Calculated properties

With r2SCAN ΔSCF on r2SCAN+rVV10 geometries, we obtain for an F atom (bonded to C; one of 5 alike) of intact adsorbed hexafluoroacetylacetone (enol) on pristine hexagonal La₂O₃(0001) (surface coverage 0.83 nm⁻²) (remark: its lab check passed, but had no case like this; a little less sure, as it converged slowly) a F 1s core ionization energy (relative to the vacuum level of the surface with no adsorbate, calibrated using one experimental peak) of 692.70 eV. Calculations on the reaction cyclo[C(CH3)(NCH3)N(CH3)SiH]* → SiHC(CH3)(NCH3)2* on Co(0001) with harmonic transition-state theory on rev-vdW-DF2 (remark: this method missed its lab check on barriers; the barrier may be far too high, as the path may not begin at the reactant's lowest pose; only an estimate, as no saddle converged) yield a log10(kf/s⁻¹) at 200 °C of -14.3, a log10(kf/s⁻¹) at 300 °C of -9.5, a log10(kf/s⁻¹) at 400 °C of -6.1 and a decadic logarithm of the backward rate coefficient in s⁻¹ at 300 °C of -0.8. Calculations on Sc replacing Ta in Ta₂AlC [P6₃/mmc, hexagonal] with optB86b-vdW on r2SCAN geometries (remark: not checked against measurements) yield a dissolution energy of Sc with elemental bulk Sc and Ta as reference states of -0.51 eV. Calculations on an O atom (bonded to 3 In; 3.61 Å from the defect) at an O vacancy holding one H (charge -1; as H on metal; the missing O was bonded to 3 In and 1 Zn; nearest metals In at 2.0 Å, Zn at 2.2 Å, In at 2.3 Å, In at 2.3 Å and Ga at 3.0 Å) in a-InGaZnO (In:Ga:Zn = 3:1:1) with LAK on r2SCAN geometries (remark: such values missed their lab check; a learned potential made the glass; it may ionize in a larger cell; metals trap two of the electrons, and in HSE06 such forms are almost never as stable as charge +1; includes a lasting rearrangement of the glass) yield a ¹⁷O quadrupole coupling C_Q (eQV_zz/h) of 3.07 MHz. With HSE06 on r2SCAN geometries, we obtain for an O atom (bonded to 1 In, 1 Ga and 2 Zn; 2.80 Å from the defect) at interstitial H (charge +1; as a hydroxyl; nearest metals Ga at 2.4 Å, Ga at 2.5 Å, Zn at 2.6 Å, Zn at 2.7 Å and Ga at 2.9 Å) in amorphous In-Ga-Zn oxide (In:Ga:Zn = 1:3:6) (remark: such values missed their lab check; a learned potential made the glass) a ¹⁷O quadrupole coupling C_Q (eQV_zz/h) of -2.11 MHz. Calculations on a Cl atom (bonded to W, and to 3 Mo of the surface; one of 2 alike) of intact adsorbed WCl5 on clean Mo(110) (surface coverage 0.89 nm⁻²) with r2SCAN ΔSCF on r2SCAN+rVV10 geometries (remark: its lab check passed, but had no case like this; at best metastable, as a reacted form is lower) yield a Cl 2p3/2 core-level binding energy relative to EF (calibrated against one experimental peak) of 199.48 eV. With DD-PBE0 on r2SCAN geometries, we obtain for amorphous LaAlO₃ with one added Sn atom (charge state +2, averaged over cells) (remark: not checked against measurements; a learned potential made the glass; a lower path may be missing) an energy barrier to migrate 10 Å from the most stable site of 3.12 eV. Calculations on Sc replacing Zr in monoclinic ZrO₂ [P2₁/c, monoclinic] (N↑ − N↓ equivalent to 2 μB at q = +1 and 1 μB at q = 0, higher-lying local minimum at q = 0) with HISS (remark: the same atoms are lower as another defect; such values missed their lab check) yield a vertical emission energy for recombination of a conduction band electron with the defect in charge state +1 of 3.76 eV. Calculations on interstitial O in ZrB2 [P6/mmm] (another low site, O next to 1 B, 1.29 Å from the nearest ideal B site) with DFT (r2SCAN) yield an O vibrational energy ħω (lowest of three modes, frozen host lattice) of 84 meV, an intermediate ħω of the three localized O modes in a rigid host lattice of 84 meV and a highest O vibrational frequency ħω in the rigid-lattice approximation of 91 meV. With harmonic transition-state theory on RPBE//rev-vdW-DF2, we obtain for the reaction Al(N(CH3)2)2* + RuF5* → Al(N(CH3)2)2F* + RuF4* on Al/Ru-terminated RuAl(110) (remark: a lower path, on which other bonds change too, may exist) a lg(kf/s⁻¹) at 200 °C, site-normalised, unit coverages of 7.0, a lg(kf/s⁻¹) at 300 °C, site-normalised, unit coverages of 8.1, a lg(kf/s⁻¹) at 400 °C, site-normalised, unit coverages of 8.8 and a log10 kb (s⁻¹ per site, unit coverages) at 300 °C of -9.8. With DFT (r2SCAN), we obtain for cubic SrTiO3 (Pm-3m) with Y on 6.25% of the Sr sites (1.0×10²¹ cm⁻³) (periodic array of neutral dopants, at the undoped r2SCAN lattice, site symmetry m-3m) (remark: not checked against measurements; forms that distort the whole host were lower) a mean Y nearest-neighbour bond length of 2.682 Å, an Y off-center displacement of 0.00 Å and an average nearest-neighbor distance of the replaced atom in the undoped crystal of 2.762 Å. Calculations on the appearance of F⁺ from gaseous TiF₄(CO) under electron impact (co-products: TiF₃(CO) + 2 e⁻) with CCSD(T)//ωB97X-D3(BJ) (remark: not checked against measurements) yield a thermodynamic threshold (T = 0 K) of 22.94 eV. Calculations on a Ga atom (bonded to 5 O; 3.38 Å from the defect) at an O vacancy holding one H (charge +1; as H on metal; the missing O was bonded to 2 In and 2 Ga; nearest metals Ga at 1.8 Å, Ga at 2.6 Å, In at 2.7 Å, Ga at 3.5 Å and Ga at 3.5 Å) in amorphous In-Ga-O with In:Ga = 2:1 with LAK on r2SCAN geometries (remark: such values missed their lab check; a learned potential made the glass; includes a lasting rearrangement of the glass) yield a ⁷¹Ga quadrupolar coupling constant C_Q of -15.4 MHz. Calculations on polar orthorhombic (Pca21) Hf0.5Zr0.5O2 ((011) film at +1% biaxial strain, one quasi-random Hf16Zr16O64 cell, uniform polarization reversal through the tetragonal structure) with HSE06 on r2SCAN+rVV10 geometries (remark: not checked against measurements) yield a barrier height for polarization switching of 63.1 meV per formula unit. With PBEsol ΔSCF on r2SCAN+rVV10 geometries, we obtain for an O atom (in O3Ru; bonded to Ru) of reacted RuO4 (split into O2Ru (on Ge and Si), O (on Ge and Si) and O (on Si)) on Si0.5Ge0.5(100)-(2×1), with one Cl on each dimer atom (coverage 0.82 per nm²) (remark: its lab check passed, but had no case like this; one random arrangement of the alloy; other products may be lower; less sure, as electrons probably drifted into a level that the hole pulls down) an O 1s core ionization energy (relative to the vacuum level of the surface with no adsorbate, calibrated using one experimental peak) of 536.24 eV. Calculations on gaseous Zn(OH)(Me-amd) (name: (N,N'-dimethylacetamidinato)(hydroxo)zinc) with G0W0@ωB97X-D3(BJ)//ωB97X-D3(BJ) (remark: not checked against measurements) yield a vertical ionization energy from occupied level 20 (counted from the HOMO, degenerate levels as one) of 21.4 eV, a vertical ionization energy from occupied level 21 (counted from the HOMO, degenerate levels as one) of 23.2 eV, a vertical ionization energy from occupied level 22 (counted from the HOMO, degenerate levels as one) of 23.9 eV, a vertical ionization energy from occupied level 23 (counted from the HOMO, degenerate levels as one) of 26.6 eV, a vertical ionization energy from occupied level 24 (counted from the HOMO, degenerate levels as one) of 28.9 eV and a vertical ionization energy from occupied level 25 (counted from the HOMO, degenerate levels as one) of 29.3 eV.